Calculated properties

rev-vdW-DF2 predicts that NH2N adsorbed on Rh(211) has a shortest bond from adsorbate N to surface Rh of 1.93 Å, a N-N bond length within the adsorbate of 1.31 Å and a N-H bond length within the adsorbate of 1.02 Å.